compound & symmetry & method & calculated bandgap [eV] \\
\hline
half-Heusler VFeSb & - & LDA (VWN) & 0.3 \\
GaWN$_2$ & P6$_3$/mmc & DFT (PBEsol) & 0.0 \\